First-principles data

formula	symmetry	case	method	remark	calculated band gap [eV]
ordered LiBr₀.₂₅Cl₀.₇₅	#38	-	HSE06	-	6.51
Sr4Ag3AuP2Sb2	Imm2	-	HSE12s	-	0.00
HfZn	P4/mmm	on the lattice of TiZn	HSE06	-	0.00
LaIBr₂	#36	-1% strain applied along the [100] axis	HLE17	doubtful	1.23